When cubic Ba4Bi3FeO12 (space group Im-3m) is calculated with r2SCAN+U, the avg. Bader charge (Ba) is 1.60 e, the avg. Bader charge (Bi) is 2.34 e, the avg. Bader charge (Fe) is 1.91 e and the avg. Bader charge (O) is -1.28 e.
When tetragonal V5W2Cr (space group I4/mmm) is calculated with r2SCAN, the avg. Bader charge (V) is 0.50 e, the avg. Bader charge (W) is -1.14 e and the avg. Bader charge (Cr) is -0.23 e.
We ran r2SCAN on RaBr2F8 (space group I-4) and found that its avg. Bader charge (Ra) is 1.83 e, its avg. Bader charge (Br) is 1.54 e and its avg. Bader charge (F) is -0.61 e.
We ran r2SCAN+rVV10 on tetragonal La5Sn2N2 (space group P4/mmm) and found that its avg. Bader charge (La) is 1.49 e, its avg. Bader charge (Sn) is -1.94 e and its avg. Bader charge (N) is -1.79 e.
We ran r2SCAN+rVV10 on rhombohedral Rb6SnBr8 (space group R-3) and found that its avg. Bader charge (Rb) is 0.84 e, its avg. Bader charge (Sn) is 1.17 e and its avg. Bader charge (Br) is -0.78 e.
We ran r2SCAN+U on Ta3VO8 (space group Cm) and found that its avg. Bader charge (Ta) is 2.84 e, its avg. Bader charge (V) is 1.64 e and its avg. Bader charge (O) is -1.27 e.
When tetragonal Y2Ni4Ge3Si (space group P-4m2) is calculated with r2SCAN, the avg. Bader charge (Y) is 1.74 e, the avg. Bader charge (Ni) is -0.58 e, the avg. Bader charge (Ge) is -0.40 e and the avg. Bader charge (Si) is 0.03 e.
When triclinic LaTa2O5N (space group P1) is calculated with r2SCAN, the avg. Bader charge (La) is 2.20 e, the avg. Bader charge (Ta) is 2.92 e, the avg. Bader charge (O) is -1.30 e and the avg. Bader charge (N) is -1.53 e.
We ran r2SCAN on rhombohedral Ti3V3Sn2 (space group R32) and found that its avg. Bader charge (Ti) is 0.85 e, its avg. Bader charge (V) is 0.16 e and its avg. Bader charge (Sn) is -1.51 e.
When SrMgCl4 (space group I41/a) is calculated with r2SCAN+rVV10, the avg. Bader charge (Sr) is 1.65 e, the avg. Bader charge (Mg) is 1.73 e and the avg. Bader charge (Cl) is -0.85 e.
We ran r2SCAN+rVV10 on monoclinic C9H6Cu3O9 (space group P2_1/m) and found that its avg. Bader charge (Cu) is 1.25 e, its avg. Bader charge (H) is 0.34 e, its avg. Bader charge (C) is 0.56 e and its avg. Bader charge (O) is -1.20 e.
We ran r2SCAN on Mg5In12Sn2 (space group C2/m) and found that its avg. Bader charge (Mg) is 1.41 e, its avg. Bader charge (In) is -0.52 e and its avg. Bader charge (Sn) is -0.39 e.
We ran r2SCAN+rVV10 on monoclinic C4H6O3S2 (space group P2_1/c) and found that its avg. Bader charge (C) is 0.52 e, its avg. Bader charge (H) is 0.19 e, its avg. Bader charge (O) is -1.21 e and its avg. Bader charge (S) is 0.22 e.
We ran r2SCAN on HgNb2O6 (space group C2/m) and found that its avg. Bader charge (Hg) is 1.22 e, its avg. Bader charge (Nb) is 2.81 e and its avg. Bader charge (O) is -1.14 e.
We ran r2SCAN on orthorhombic La6PtZn5 (space group Cmmm) and found that its avg. Bader charge (La) is 1.22 e, its avg. Bader charge (Pt) is -1.96 e and its avg. Bader charge (Zn) is -1.07 e.
We ran r2SCAN on trigonal FrAl(SO4)2 (space group P-3) and found that its avg. Bader charge (Fr) is 0.95 e, its avg. Bader charge (Al) is 2.64 e, its avg. Bader charge (S) is 4.14 e and its avg. Bader charge (O) is -1.48 e.
When triclinic LaPd6Sb3 (space group P1) is calculated with r2SCAN, the avg. Bader charge (La) is 1.63 e, the avg. Bader charge (Pd) is -0.39 e and the avg. Bader charge (Sb) is 0.25 e.
When tetragonal YThPt6 (space group P4/mmm) is calculated with r2SCAN, the avg. Bader charge (Y) is 1.82 e, the avg. Bader charge (Th) is 1.97 e and the avg. Bader charge (Pt) is -0.63 e.
We ran r2SCAN on monoclinic MnRuIr3 (space group C2/m) and found that its avg. Bader charge (Mn) is 0.89 e, its avg. Bader charge (Ru) is 0.21 e and its avg. Bader charge (Ir) is -0.37 e.
When Zr3BrCl7 (space group P3m1) is calculated with r2SCAN+rVV10, the avg. Bader charge (Zr) is 1.81 e, the avg. Bader charge (Br) is -0.62 e and the avg. Bader charge (Cl) is -0.69 e.
When argyrodite Ag8GeS6 is calculated with r2SCAN, the avg. Bader charge (Ag) is 0.40 e, the avg. Bader charge (Ge) is 1.43 e and the avg. Bader charge (S) is -0.77 e.
We ran r2SCAN+rVV10 on monoclinic C7H8ClNO3S (space group Cc) and found that its avg. Bader charge (C) is 0.04 e, its avg. Bader charge (H) is 0.24 e, its avg. Bader charge (O) is -1.40 e, its avg. Bader charge (N) is -1.20 e, its avg. Bader charge (S) is 3.46 e and its avg. Bader charge (Cl) is -0.25 e.
We ran r2SCAN on rhombohedral FeRh2Pd (space group R-3m) and found that its avg. Bader charge (Fe) is 0.59 e, its avg. Bader charge (Rh) is -0.26 e and its avg. Bader charge (Pd) is -0.07 e.
When tetragonal Sr2YbAsCl3 (space group P4/mmm) is calculated with r2SCAN+rVV10, the avg. Bader charge (Sr) is 1.51 e, the avg. Bader charge (Yb) is 1.51 e, the avg. Bader charge (As) is -1.98 e and the avg. Bader charge (Cl) is -0.85 e.